DFT results

Calculations on LaCo2B2 (I4/mmm) with r²SCAN yield an elastic constant C11 of 305 GPa, an elastic constant C12 of 93.3 GPa, an elastic constant C13 of 82.7 GPa, an elastic constant C33 of 199 GPa, an elastic constant C44 of 68.0 GPa and an elastic constant C66 of 135 GPa.